Simulation summary

[RPBE//rev-vdW-DF2] the reaction MoO2(acac)2(g) + 6 SiH(CH3)3(g) → Mo(s) + 6 Si(CH3)3(OH)(g) + 5/2 CHCCCH(g) + 9/2 H2(g), acac: acetylacetonate (remark: this method missed its lab check, putting depositions too far uphill): electronic energy of reaction = 6.28 eV, ΔG at 200 °C with each gas at 1 bar = 0.97 eV, ΔG at 300 °C with each gas at 1 bar = 0.02 eV, ΔG at 400 °C with each gas at 1 bar = -0.96 eV
[RPBE//rev-vdW-DF2] reaction Ru(Me-amd)2(CO)2(g) + 2 H2(g) → Ru(s) + 2 CH3CHNCH3(g) + C2H2(g) + 2 CO(g) + 2 NH3(g), Me-amd: N,N'-dimethylacetamidinate (remark: this method missed its lab check, putting depositions too far uphill): electronic energy of reaction = 2.34 eV, ΔG at 200 °C with each gas at 1 bar = -0.75 eV, ΔG at 300 °C with each gas at 1 bar = -1.39 eV, ΔG at 400 °C with each gas at 1 bar = -2.01 eV
[rev-vdW-DF2] reaction Rh(EtCp)(CO)2(g) + 2 N2O(g) → Rh(s) + cyclo[C(CHCH3)CHCHCHCH](g) + 2 CO2(g) + 1/2 H2(g) + 2 N2(g) (remark: this method missed its lab check, putting depositions too far uphill): electronic energy of reaction = -4.40 eV, ΔG at 200 °C with each gas at 1 bar = -6.22 eV, ΔG at 300 °C with each gas at 1 bar = -6.56 eV, ΔG at 400 °C with each gas at 1 bar = -6.89 eV
[r²SCAN+rVV10//rev-vdW-DF2] reaction TiBr4(g) + 6 SiH4(g) → TiSi2(s) + 4 SiH3Br(g) + 6 H2(g) (remark: this method missed its lab check, putting depositions too far uphill): electronic energy of reaction = 0.04 eV, ΔG at 200 °C with each gas at 1 bar = -1.66 eV, ΔG at 300 °C with each gas at 1 bar = -1.98 eV, ΔG at 400 °C with each gas at 1 bar = -2.32 eV
[optB88-vdW//rev-vdW-DF2] reaction MoOCl4(g) + 7/2 SiH2I2(g) → MoSi2(s) + 5/6 SiCl4(g) + 2/3 SiClI3(g) + H2O(g) + 5 HI(g) (remark: this method missed its lab check, putting depositions too far uphill): electronic energy of reaction = -0.04 eV, ΔG at 200 °C with each gas at 1 bar = -1.61 eV, ΔG at 300 °C with each gas at 1 bar = -1.92 eV, ΔG at 400 °C with each gas at 1 bar = -2.23 eV
[rev-vdW-DF2] formation of solid Ir and gaseous 9 CO2 + 51/2 O2 + 15/2 H2O from gas-phase Ir(CH2CHCH2)3 + 51/2 O3 (remark: this method missed its lab check, putting depositions too far uphill): electronic energy of reaction = -88.22 eV, ΔG at 200 °C with each gas at 1 bar = -98.45 eV, ΔG at 300 °C with each gas at 1 bar = -100.68 eV, ΔG at 400 °C with each gas at 1 bar = -102.86 eV
[r²SCAN+rVV10//rev-vdW-DF2] the reaction Co(Me-amd)2(g) + 2 SiH4(g) → CoSi2(s) + HMe-amd(g) + CH3NCNCH3(g) + 1/2 C2H4(g) + 4 H2(g), HMe-amd: N,N'-dimethylacetamidine, Me-amd: N,N'-dimethylacetamidinate (remark: this method missed its lab check, putting depositions too far uphill): electronic energy of reaction = -1.01 eV, ΔG at 200 °C with each gas at 1 bar = -3.13 eV, ΔG at 300 °C with each gas at 1 bar = -3.54 eV, ΔG at 400 °C with each gas at 1 bar = -3.95 eV